Simulation summary

SevenNet-l3i5 (machine-learned potential) run on monoclinic ordered Sn0.1Ge0.2Si0.7 [#8], neutral V_Si (site 7 of 7), 30-atom cell, from the pure elements finished: formation energy = 1.91 eV
DFT-PBEsol run on monoclinic ordered Cd0.5Hg0.5Te [#8], neutral V_Cd (site 1 of 3), 36-atom cell, from the pure elements finished: formation energy = 2.09 eV
rev-vdW-DF2 run on WPtS3Te [P3m1], neutral Pt-on-W antisite, 24-atom cell, from the pure elements finished: formation energy = 2.27 eV
DFT-r2SCAN run on GeSi3O8 [P2/m], neutral O vacancy (site 2 of 4), 48-atom cell, from the pure elements finished: formation energy = 4.74 eV
DFT-r2SCAN run on CoNi2Si6 [Immm], neutral Ni vacancy, 36-atom cell, from the pure elements (remark: doubtful: it includes the strain energy of another functional's geometry) finished: formation energy = 2.83 eV
DFT-PBEsol run on trigonal AlGa5As6 [#156], neutral Al_As (site 5 of 6), 36-atom cell, from the pure elements (remark: doubtful) finished: formation energy = 2.70 eV
DFT-PBE run on tetragonal ordered Na0.5K0.5Cl [#123], neutral K_i, 32-atom cell, from the pure elements finished: formation energy = 1.42 eV
DFT-PBE run on rhombohedral GaInO3 [#155], neutral V_In, 40-atom cell, from the pure elements finished: formation energy = 7.38 eV
DFT-r2SCAN run on W3MoSe4Te4 [Cm], neutral W vacancy (next to 5 Se and 1 Te), 24-atom cell, from the pure elements (remark: doubtful: it includes the strain energy of another functional's geometry) finished: formation energy = 4.04 eV
PET-OMat-S (machine-learned potential) run on cubic MgTe [#216], neutral V_Te, 32-atom cell, Mg-rich finished: formation energy = 1.84 eV
PBE+rVV10L run on MnCoF4 [Cmm2], neutral Mn-on-Co antisite, 24-atom cell, from the pure elements (remark: doubtful: it includes the strain energy of another functional's geometry) finished: formation energy = -2.07 eV
DFT-PBEsol run on triclinic Ga2InAl5P6As2 [#1], neutral As_P (site 6 of 6), 32-atom cell, from the pure elements finished: formation energy = 0.23 eV
SevenNet-l3i5+D3(BJ) (machine-learned potential) run on trigonal Zn2CdMg3Se6 [#156], neutral Mg_Zn (site 2 of 2), 36-atom cell, from the pure elements finished: formation energy = -1.18 eV
DFT (LDA) run on Ni3Zn2Al [P4/mmm], neutral Ni vacancy (14-fold site), 24-atom cell, from the pure elements (remark: doubtful: it includes the strain energy of another functional's geometry) finished: formation energy = 1.41 eV
r²SCAN+D3(BJ) run on trigonal Zn6S4SeTe [#156], neutral S_i, 36-atom cell, from the pure elements (remark: doubtful: it includes the strain energy of another functional's geometry) finished: formation energy = 1.68 eV
PW91 run on trigonal WSiC2 [#156], neutral V_C (next to 4 W), 32-atom cell, from the pure elements (remark: doubtful: it includes the strain energy of another functional's geometry) finished: formation energy = -0.10 eV
DFT (LDA) run on cubic ordered CuCl0.5Br0.5 [#198], neutral Br_Cl, 32-atom cell, from the pure elements finished: formation energy = 0.21 eV
DFT-r2SCAN run on orthorhombic NbKO3 [#38], neutral V_O (5-fold site), 30-atom cell, from the pure elements finished: formation energy = 6.24 eV
DFT (LDA) run on orthorhombic Bi4O4Cl3Br [#38], neutral Br_i, 24-atom cell, from the pure elements (remark: doubtful: it includes the strain energy of another functional's geometry) finished: formation energy = 0.81 eV
DFT-PBEsol run on tetragonal TiZrHf2O8 [#111], neutral V_O (4-fold site), 24-atom cell, from the pure elements finished: formation energy = 5.80 eV
PET-OMat-S+D3(BJ) (machine-learned potential) run on Ga2SeS [P-6m2], neutral S-on-Se antisite, 32-atom cell, from the pure elements finished: formation energy = -0.36 eV
DFT-PBEsol run on Li2TaNbO6 [R3], neutral Nb-on-Li antisite (site 1 of 2), 40-atom cell, from the pure elements (remark: doubtful: it includes the strain energy of another functional's geometry) finished: formation energy = 2.59 eV
DFT-PBE run on monoclinic ZrHf3Se6Te2 [#6], neutral V_Se (site 2 of 6), 24-atom cell, from the pure elements (remark: doubtful: it includes the strain energy of another functional's geometry) finished: formation energy = 3.42 eV
PBEsol+D3 run on trigonal Zn4CdMgO6 [#156], neutral V_Zn (site 3 of 4), 36-atom cell, from the pure elements (remark: doubtful: it includes the strain energy of another functional's geometry) finished: formation energy = 6.22 eV